DFT results

Crystal & Symmetry & Case & Functional & Remark & Theoretical band gap [eV] \\
\hline
Ca3Mg6Sb2PAs3 & P31m & - & HSE06 & - & 1.74 \\
SnSiAs$_{2}$S$_{2}$ & #1 & - & PBE0-1/3 & - & 2.87 \\
Pb$_{4}$CdS$_{5}$(100) surface & #71 & 8.2 Å film & HSE12s & - & 2.06 \\
Y$_{3}$AlSe$_{2}$(001) surface & #71 & 19.0 Å film & r2SCAN & - & 0.00 \\
Zr2ZnN & Cmcm & (001) surface, 8.8 Å film & HSE06 & - & 0.00 \\
TaRuPt$_{4}$ & #216 & - & HSE03 & - & 0.00 \\
Fe$_{2}$PtNi(10-10) surface & #166 & 5.3 Å film & HSE06 & - & 0.00 \\
Ru$_{2}$NiAl$_{3}$(110) surface & #123 & 4.2 Å film & PBEsol & - & 0.00 \\
MgZnSe$_{2}$ & #6 & - & HSE06 & - & 2.94 \\
BaYb$_{2}$NiO$_{5}$ & #71 & - & HSE06 & doubtful & 2.94 \\
B2 ZrCo(110) surface & #221 & 11.1 Å film & PBEsol+DMFT & not the ground state & 0.00 \\
La$_{2}$Zr$_{2}$O$_{5}$Te$_{2}$(101) surface & #139 & 12.2 Å film & r2SCAN+D3(BJ)-ATM & - & 1.41 \\